Calculated properties

| formula | method | remark | log10 of an upper bound on the rate constant in s⁻¹ (300 °C, in 100 Pa of N2) |
|---|---|---|---|
| gas-phase reaction CH3N(CH3)CHCHN(CH3)CH3 → 2 CH3N(CH)CH3 | a collision-limit estimate on ωB97M(2)//PBE0-D3(BJ) with Lindemann falloff | not checked against measurements | -13.0 |
| gas-phase reaction Al(CH3CH(CH2)CH3)2(N(CH3)2) → Al(CH3CH(CH2)CH3)(N(CH3)2) + CH3CH(CH2)CH3 | a collision-limit estimate on ωB97M(2)//PBE0-D3(BJ) with Lindemann falloff | not checked against measurements | -10.2 |
| gas-phase reaction SiCl3CH2CHCH2 → SiCl3CHCHCH2 + H | a collision-limit estimate on ωB97M-V//PBE0-D3(BJ) with Lindemann falloff | not checked against measurements | -16.0 |
| gas-phase reaction Co(EtCp)2 → Co + [CH3][CH2][C]1[CH][CH][CH]([CH]2[CH][CH][CH][C]2[CH2][CH3])[CH]1 | transition-state theory on ωB97M-V//PBE0-D3(BJ) with Lindemann falloff | this method missed its lab check on main-group rates; the saddle lies below the separated products; spin-contaminated; a ground state's spin is unsure; a bond opens before this saddle, over an unknown barrier; the products need a change of spin | -16.8 |
| the gas-phase reaction CH3N(CH3)CHO → CH3N(CH2)CHO + H | a collision-limit estimate on PBE0-D3(BJ) with Lindemann falloff | not checked against measurements | -17.4 |
| the gas-phase reaction Si(CH3)3(OH) → Si(CH2)(CH3)2(OH) + H | a collision-limit estimate on PBE0-D3(BJ) with Lindemann falloff | not checked against measurements | -20.2 |
| gas-phase reaction Al(C2H5)Br2 → Al(C2H5)Br + Br | a collision-limit estimate on ωB97M(2)//PBE0-D3(BJ) with Lindemann falloff | not checked against measurements | -21.4 |
| gas-phase reaction Ti(CH3CH(CH3)O)4 → Ti(CH3CH(CH3)O)3 + CH3CH(CH3)O | a collision-limit estimate on r2SCAN-D4//PBE0-D3(BJ) with Lindemann falloff | not checked against measurements | -14.9 |
| the gas-phase reaction CH2CHCHO → CH2CH + HCO | a collision-limit estimate on r2SCAN-D4//PBE0-D3(BJ) with Lindemann falloff | not checked against measurements | -16.7 |
| gas-phase reaction Al(CH3)3 → Al(CH3)2 + CH3 | a collision-limit estimate on ωB97M-V//PBE0-D3(BJ) with Lindemann falloff | not checked against measurements | -14.8 |
| the gas-phase reaction Ta((CH3)3CN)(N(CH3)2)3 → Ta(CH3C(CH3)N)(N(CH3)2)3 + CH3 | a collision-limit estimate on PBE0-D3(BJ) with Lindemann falloff | not checked against measurements | -6.1 |
| the gas-phase reaction SiH3CH3 → CH3 + SiH3 | a collision-limit estimate on PBE0-D3(BJ) with Lindemann falloff | not checked against measurements | -15.0 |
| gas-phase reaction Al(CH3)ClI → AlClI + CH3 | a collision-limit estimate on ωB97M-V//PBE0-D3(BJ) with Lindemann falloff | not checked against measurements | -14.4 |
| gas-phase reaction MoOCl2 → MoCl2 + O | a collision-limit estimate on PBE0-D3(BJ) with Lindemann falloff | not checked against measurements | -42.4 |
| gas-phase reaction Br2 → 2 Br | a collision-limit estimate on r2SCAN-D4//PBE0-D3(BJ) with Lindemann falloff | not checked against measurements | -10.4 |
| the gas-phase reaction WOI3 → WOI2 + I | a collision-limit estimate on CCSD(T)//PBE0-D3(BJ) with Lindemann falloff | not checked against measurements | -6.9 |